Simulation summary

Compound	Case	Functional	Remark	Segregation energy relative to a substitutional site in bulk CoSi2 (negative = favorable segregation) [eV]
S substituting for Co at the coincidence interface of Si-terminated CoSi2(111) with N-terminated wurtzite AlN(000-1)	substituting on the most compressed Co site, one solute atom per 1.10 nm², matched at 9:13 surface cells, rotated by 13.9°, AlN strained by 0.7% and 0.7%	r2SCAN	not checked against measurements; an idealized interface, with no sites tried inside the AlN	0.67